## amorphous InGaZnO4, Ga atom (neighbours O at 1.82, 1.87 and 1.91 Å; H at 1.57 Å; nearest metal In at 2.91 Å; 1.57 Å from the defect) at interstitial H (charge -1; as H on metal; nearest metals Ga at 1.6 Å, In at 2.1 Å, In at 2.7 Å, Zn at 3.3 Å and In at 3.4 Å)
r²SCAN results
remark: not checked against measurements; a learned potential made the glass; usually not the lowest form at this charge; without the cell's charged background, about 0.2 eV higher per unit of positive charge; with the core hole its sign may differ
initial-state chemical shift of the Ga 1s binding energy from its mean in the defect-free film: -0.19 eV
ΔEB(Ga 1s, initial state) with respect to the same site in the defect-free cell: 0.07 eV